DFT results

- Ag4LaMg2 (space group I4/mmm, tetragonal): DFT-r2SCAN (remark: doubtful) DOS near EF (about ±0.2 eV) 0.536 states/eV per atom
- MnNb2Ru (space group Fm-3m, cubic): DFT-r2SCAN (remark: doubtful) DOS near EF (about ±0.2 eV) 0.729 states/eV per atom
- InSb3Ti2 (space group P-4m2, tetragonal): PBEsol+SOC DOS near EF (about ±0.2 eV) 0.572 states/eV per atom
- AsBiCa2Cu2 (space group P-6m2, hexagonal): DFT-r2SCAN DOS near EF (about ±0.2 eV) 0.142 states/eV per atom
- AlAs2Ga2N (space group Cm, monoclinic): DFT-PBEsol DOS near EF (about ±0.2 eV) 0.035 states/eV per atom, G_VRH 50.41 GPa, VRH-averaged elastic modulus E 127.5 GPa, Poisson's ratio (Voigt–Reuss–Hill average) 0.265, polycrystalline longitudinal sound velocity 5.599 km s⁻¹, isotropic aggregate VS 3.167 km s⁻¹
- Cu2LaSb2Sr (space group P-3m1, trigonal): DFT-r2SCAN DOS near EF (about ±0.2 eV) 0.342 states/eV per atom, isotropically averaged Drude plasma energy 2.412 eV, basal-plane Drude plasma energy ħω_p 2.875 eV, intraband plasma frequency ωp (E ∥ c) 0.963 eV, orientationally averaged ρλ figure of merit 33.31 10⁻¹⁶ Ω m², bulk resistivity × MFP, basal plane 23.88 10⁻¹⁶ Ω m²
- InBi (indium monobismuthide) (space group P4/nmm, tetragonal), +1.6% (001) biaxial strain: DFT-r2SCAN (remark: doubtful: it relaxed to a cell whose proportions differ from the given one's by over 8%) DOS near EF (about ±0.2 eV) 0.277 states/eV per atom, mean Fermi speed 6.554 10⁵ m/s, E_strain 1.807 meV per atom, average of the two in-plane principal stresses (tension taken as positive) 0.578 GPa
- IrTi5 (space group Cmmm, orthorhombic): r2SCAN+SOC DOS near EF (about ±0.2 eV) 1.461 states/eV per atom
- BaRhZn2 (space group R3m, rhombohedral): DFT-PBEsol DOS near EF (about ±0.2 eV) 0.510 states/eV per atom, mean Fermi speed 4.115 10⁵ m/s, G_VRH 19.56 GPa, VRH-averaged elastic modulus E 52.62 GPa, C11 111.8 GPa, C12 62.36 GPa
- Co3IrSc2 (space group R-3m, rhombohedral): AM05 DOS near EF (about ±0.2 eV) 1.115 states/eV per atom
- C4Cr2HfSi (space group P3m1, trigonal): TPSS (remark: doubtful: the average over energy may be far from the value at the Fermi level itself, and can even change the other way) DOS near EF (about ±0.2 eV) 0.467 states/eV per atom
- GdO4Sr (space group Cm, monoclinic): PBEsol+SOC (remark: doubtful: the cells may be in different spin or electronic states, so their differences needn't come from the stated change) DOS near EF (about ±0.2 eV) 0.513 states/eV per atom
- ordered Nb0.2Ta0.8 (space group I4/mmm, tetragonal): DFT-HSE06 DOS near EF (about ±0.2 eV) 1.140 states/eV per atom
- Ta2ZnGa3 (space group R-3m): HSE12s+SOC DOS near EF (about ±0.2 eV) 0.173 states/eV per atom
- HfS (hafnium monosulfide) (space group F-43m, cubic): DFT-HSE06 DOS near EF (about ±0.2 eV) 0.977 states/eV per atom, mean Fermi speed 3.681 10⁵ m/s
- As2Mn2Zr (space group I4/mmm, tetragonal): DFT (LDA) DOS near EF (about ±0.2 eV) 0.800 states/eV per atom, DOS spin polarization near EF 18.91 %, largest on-site spin moment 2.296 μ_B
- Mn3Pt2 (space group P4/mmm), on the lattice of Mn3Ni2: DFT (LDA) DOS near EF (about ±0.2 eV) 1.615 states/eV per atom, DOS spin polarization near EF 12.45 %, largest on-site spin moment 2.591 μ_B
- IrNb3Ru2 (space group P4/mmm, tetragonal): vdW-DF2 DOS near EF (about ±0.2 eV) 1.005 states/eV per atom
- Ni2In3 (space group P-3m1): BEEF-vdW DOS near EF (about ±0.2 eV) 0.352 states/eV per atom
- Ge2LaPtSi (space group I4mm, tetragonal): DFT-r2SCAN DOS near EF (about ±0.2 eV) 0.249 states/eV per atom, isotropically averaged Drude plasma energy 4.769 eV, basal-plane Drude plasma energy ħω_p 5.415 eV, intraband plasma frequency ωp (E ∥ c) 3.094 eV, orientationally averaged ρλ figure of merit 18.58 10⁻¹⁶ Ω m², bulk resistivity × MFP, basal plane 14.64 10⁻¹⁶ Ω m²
- TiV2Ga4 (space group I4/mmm): WC DOS near EF (about ±0.2 eV) 0.409 states/eV per atom
- TaAs2 (space group P6422): DFT-HSE06 DOS near EF (about ±0.2 eV) 0.440 states/eV per atom, G_VRH 53.22 GPa, VRH-averaged elastic modulus E 143.9 GPa, C11 293.7 GPa, C12 71.03 GPa, C13 138.2 GPa
- Co2LiSn (space group Fm-3m, cubic), in the Co2FeSn lattice: DFT (LDA) DOS near EF (about ±0.2 eV) 0.798 states/eV per atom, mean Fermi speed 3.008 10⁵ m/s, largest on-site spin moment 0.000 μ_B
- Ca6GaInO2 (space group Fm-3m, cubic): DFT-HSE06 DOS near EF (about ±0.2 eV) 0.584 states/eV per atom